DFT results

According to PBEsol, Co₄RuWSi₄ [Cmmm, No. 65] (remark: doubtful: the cell and its end members may not have kept one structure) has an enthalpy of mixing ΔH_mix from the I4/mmm end members Co₂WSi₂ and Co₂RuSi₂ of 14.93 meV atom⁻¹.